Computed values

1. α-cristobalite SiO2(101) with 4.9 single silanols per nm², reaction O-Ta(NMe2)4* + O3 → O-Ta(NMe2)3(NMeCH2-OOOH)* (oxidant's insertion; following O-H* + Ta(NMe2)5 → O-Ta(NMe2)4* + HNMe2; the grafted Ta is bonded to one O of the surface), 1.63 nm² cell: transition-state theory on HSE06-D3(BJ)//r2SCAN+rVV10 (remark: not checked against measurements; a higher saddle may lie on the way; a spin crossing wasn't calculated; an electron probably moves on adsorption; one determinant describes ozone poorly; the surface has already gained unpaired spins) log10 k (s⁻¹) for barrier crossing from the adsorbed state, 100 °C 2.2, log10 k (s⁻¹) for barrier crossing from the adsorbed state, 200 °C 4.2, log10 k (s⁻¹) for barrier crossing from the adsorbed state, 300 °C 5.5, log10 k (s⁻¹) for barrier crossing from the adsorbed state, 400 °C 6.5
2. 16-formula-unit anatase TiO₂ cell containing 1 Sb_Ti and 1 N_O, min-energy config. found, stress = 0, SG Pm: DD-PBE0 on r2SCAN+rVV10 geometries (remark: not checked against measurements) computed E_g 2.99 eV
3. a free-standing (001) film of 6 cation layers cut from polar orthorhombic (Pca21) Hf0.5Zr0.5O2, polar axis c, Hf and Zr in alternate planes, 1×2 cell, with 2 × (OH⁻ added on the positive face and H⁺ added on the negative face), doped with 1 Ce for Hf per 53 Å² cell, dopants in the outermost cation layer at the polarization's positive face: r2SCAN on r2SCAN+rVV10 geometries (remark: not checked against measurements; sensitive to the arrangement of H) vacuum-level step change ΔΔE_vac (doped minus undoped, positive minus negative side of the polarisation) 0.05 eV
4. single Sn adatom at a square-microfacet (A-type) step on the Co(0001) surface: r2SCAN+rVV10 (remark: this method missed its lab check on barriers) upper-terrace surface diffusion activation energy, hop mechanism 0.043 eV, diffusion barrier for hopping along the lower step edge 0.199 eV, descent saddle-point energy for the hop mechanism, relative to the upper-edge adsorption site 0.617 eV, excess energy of the hop-down transition state over the terrace-hop transition state 0.558 eV, downhill exchange barrier at the step, from the upper edge 0.391 eV, step-edge (Ehrlich–Schwoebel) barrier for interlayer exchange, descent saddle minus terrace saddle 0.333 eV
5. θ-aluminum(III) oxide (C2/m), Mg dopant on an Al site adjacent to H in an interstitial position (Mg_Al–Hᵢ), charge -1, spin 1/2, on the Al site with 6 O at a mean 1.93 Å, about C1 symmetry, nucleus: Al with 4 O at 1.77 to 1.79 Å and 1 H at 1.99 Å, 1.99 Å from the atom with the most spin: PBEsol on HSE06 geometries (remark: this charge is never the stable one; the isotropic part lacks core polarization) isotropic component of the aluminum-27 hyperfine interaction 34.6 MHz, ²⁷Al anisotropic hyperfine constant b (A∥ = a + 2b) 8.47 MHz
6. Sn on Ru's site in amorphous Ru70Ta30, mean over sites: RPBE on r2SCAN geometries (remark: the same calculation in r2SCAN missed its lab check; a learned potential made the glass; other atoms move most in some hops; sites were chosen for an easy hop of the host's atom) activation energy offset from ruthenium self-diffusion by vacancy hopping (migration energy difference minus vacancy binding energy) -0.92 eV
7. gas-phase dissociative electron attachment e⁻ + SiPhF3 → SiF3⁻ + Ph: CCSD(T)//ωB97X-D3(BJ) (remark: not checked against measurements) thermodynamic energy threshold E_thr at 0 K 2.36 eV
8. amorphous form of Ga₂O₃, Ga atom (bonded to 4 O; 3.80 Å from the defect) at interstitial H (charge -1; as H on metal; nearest metals Ga at 1.5 Å, Ga at 2.6 Å, Ga at 3.4 Å, Ga at 3.4 Å and Ga at 3.5 Å): HSE06 on r2SCAN geometries (remark: such values missed their lab check; a learned potential made the glass; usually not the lowest form at this charge) ⁷¹Ga QCC (C_Q) 10.8 MHz
9. ClF₃ on a free-standing WS₂ monolayer, undissociated, 0.72 molecules/nm²: RPBE-D3//r2SCAN+rVV10 (remark: not checked against measurements) adsorption energy E_ads (negative = exothermic) -0.34 eV
10. initially bare amorphous InGaZnO4, after replacing 7.7 O per nm² by 2 Cl each, 1.16 nm² cell: r2SCAN+rVV10 (remark: a rebuilt layer, which a real surface needn't reach; one patch of a glass that a learned potential made) mean net Bader charge before modification, lifted surface Zn atoms bonded to 3 added Cl atoms 1.28 e, mean net Bader charge after modification, lifted surface Zn atoms bonded to 3 added Cl atoms 1.25 e, mean interatomic distance r(Zn–O) in the unmodified structure for back bonds that remain intact when surface Zn binds 3 added Cl and is lifted 1.866 Å, average post-modification Zn–O bond distance over the unbroken backbonds of lifted surface Zn coordinated to 3 added Cl 1.883 Å
11. AlH₂I adspecies on the Al termination of NiAl(100): detailed balance with unit sticking on r2SCAN+rVV10//rev-vdW-DF2 (remark: the same calculation in rev-vdW-DF2 missed its lab check on binding energies) log10 k_des (s⁻¹) at 200 °C -15.6, log10 k_des (s⁻¹) at 300 °C -9.9, log10 k_des (s⁻¹) at 400 °C -5.9
12. Al(CH3CH(CH2)CH3)3 adsorbed on Al-terminated RuAl(100) precovered with 1.9 Me-amd per nm², 1.61 nm² cell, Me-amd: N,N'-dimethylacetamidinate: rev-vdW-DF2 adsorbate net charge from Bader charge analysis -0.50 e, adsorbate-induced work function change 0.28 eV, highest harmonic wavenumber of the adsorbate 3032 cm⁻¹